C-decorated (21-30) grain boundary of Ru (interstitial site no. 1) / r2SCAN (our DFT code, on a learned potential's structure, grain ang: 14, mesh ang: 32, relaxed ang: 10) / E_seg per defect -1.49 eV / EGB 1.16 J m-2
S for Si in the film (site 9, with 6 Ti and 2 Ge as neighbours) at a contact of amorphous Ti0.50(Si,Ge)0.50 on Si0.5Ge0.5, wide sample 4 / r2SCAN (VASP, relaxed) / segregation energy E_seg from the bulk -2.12 eV / n-SBH change -0.0104 eV / ΔV (doped − undoped) 0.715 Å^3
As for Si in plane 2 (site 4, with 1 Ti and 4 Si as neighbours) at a contact of amorphous Ti0.62Si0.38 on Si, sample 2 / PET-MAD (a learned potential, unrelaxed) / segregation energy E_seg from the bulk 0.123 eV
oxygen on the (0001) face of zirconium after a 1-langmuir dose of O2 at 600 K / BEEF-vdW (VASP) / differential O adsorption energy at the final coverage -5.77 eV / average E_ads of O -5.77 eV
Sb-on-Si defect in atomic layer 2 (site 1, next to 4 Si atoms) of the Si/amorphous Co0.50Si0.50 junction, sample 4 / a tunnelling model on HSE06+SOC / log₁₀[ρc/(Ω cm²)] -9.10
(10-13) grain boundary in Ru, second form, with S in hole 1 and S for its tight atom / PET-MAD (a learned potential) / E_seg per defect -0.723 eV / EGB -0.123 J m-2 / grain-boundary free volume 1.05 Å
oxygen on the (111) face of platinum after a 100-langmuir dose of O2 at 300 K / kinetic Monte Carlo on the mean of r2SCAN and BEEF-vdW (remark: a saddle wasn't confirmed) / oxygen coverage 0.016 ML
oxygen on Th(111) at -4% strain / PET-MAD (a learned potential) / energy of adsorption of oxygen at 1/4 ML surface coverage -6.00 eV / differential O adsorption energy from 1/4 to 1/2 ML -6.24 eV / ΔE_ads(O, 1/2 → 1 ML) -5.99 eV / ν(O–surface) at 1/4 ML coverage 357 cm-1
Sb for Si in plane 4 (site 4, with 4 Si as neighbours) at a contact of amorphous Ti0.50Si0.50 on Si, sample 1 / r2SCAN (VASP, relaxed) / segregation energy E_seg from the bulk -0.398 eV / n-SBH change -0.398 eV / ΔV (doped − undoped) 9.00 Å^3
reaction in which AlCl inserts into the bond between H3Si and chlorine / OrbMol (a learned potential, on PBE0 structures) / dissociation energy of the complex back to reactants 15.76 kJ/mol / product energy relative to separated reactants -124.34 kJ/mol
oxygen on the (110) face of niobium after a 30-langmuir dose of O2 at 400 K / PET-MAD (a learned potential) / differential O adsorption energy at the final coverage -4.93 eV / average E_ads of O -5.54 eV
Cu Σ5(310) STGB / r2SCAN (our DFT code, on a learned potential's structure) / grain boundary specific resistivity 0.155 fΩ m²
Mo Σ3(112) GB with interstitial O (site 1) and substitutional S (small-volume site) / r²SCAN / E_seg per defect -1.66 eV / grain-boundary free volume 1.70 Å / grain boundary specific resistivity 2.040 fΩ m²
Se dopant occupying Si site 2 in plane 2 of an amorphous Ti0.50Si0.50 contact to Si (1 Ti and 4 Si nearest neighbors, sample 3) / HSE06+SOC / segregation energy E_seg from the bulk -0.744 eV / n-SBH change -0.00879 eV
N hopping along O-Si⁴⁺-O in amorphous SiO2, model A (around 1: Si-O-Si 119° and 138°) / PET-MAD (a learned potential) / E_form vs. the atom in crystalline Si 3.52 eV / energy difference for the hop (final minus initial) 0.188 eV
substitutional Se at the Ge site with 4 Ti and 2 Si neighbours (site 3) in the amorphous layer of the a-Ti0.50(Si,Ge)0.50/Si0.5Ge0.5 contact (sample 22) / r2SCAN (VASP, relaxed) / segregation energy E_seg from the bulk -2.48 eV / n-SBH change 0.00822 eV / ΔV (doped − undoped) -0.990 Å^3
reaction in which CF(OH) inserts into the bond between H3Si and PH2 / MP2 (PySCF) / dissociation energy of the complex back to reactants 24.34 kJ/mol / insertion activation energy ΔE‡ 54.44 kJ/mol / product energy relative to separated reactants -157.15 kJ/mol
Sn-on-Si defect in atomic layer 4 (site 3, next to 4 Si atoms) of the Si/amorphous Ni0.50Si0.50 junction, sample 4 / PET-MAD (a learned potential, unrelaxed) / segregation energy E_seg from the bulk -0.0589 eV
O2 on Ru(0001) in the presence of 3/4 ML of O adatoms / PET-MAD (a learned potential) / O2 dissociation activation energy Ea 0.00 eV / energy of dissociative adsorption of O2 -4.52 eV
Sb-on-Si substitution with 3 Ti, 1 Ge and 2 Si neighbours at the a-Ti0.50(Si,Ge)0.50-on-Si0.5Ge0.5 contact (layer 1, site 4, sample 21) / r2SCAN (VASP, relaxed, spin orbit: False) / segregation energy E_seg from the bulk -1.35 eV / n-SBH change -0.00716 eV / ΔV (doped − undoped) 19.3 Å^3
In_Si defect with 2 Ge and 2 Si in its coordination shell at site 1 in plane 3 of the Si0.5Ge0.5/a-Ti0.50(Si,Ge)0.50 junction (wide sample 9) / PET-MAD (a learned potential, unrelaxed) / segregation energy E_seg from the bulk 0.162 eV
3-fold supercell of the copper Σ3(111) grain boundary containing an open-site vacancy and substitutional sulfur on the compressed site / r2SCAN (CP2K, on a learned potential's structure) / grain boundary specific resistivity 0.9831 fΩ m²
O/W(110) / HSE06 (our DFT code) / energy of adsorption of oxygen at 1/4 ML surface coverage -4.23 eV / differential O adsorption energy from 1/4 to 1/2 ML -4.13 eV / ΔE_ads(O, 1/2 → 1 ML) -3.60 eV / work function shift at 1/4 ML coverage -0.035 eV
Ga hopping along Si³⁺-O-Si⁴⁺ at a Si(001)/SiO2 interface, model B (across 2: Si-O-Si 125°) / r2SCAN (CP2K, on a learned potential's structure) / E_form vs. the atom in crystalline Si 3.12 eV / energy difference for the hop (final minus initial) -0.176 eV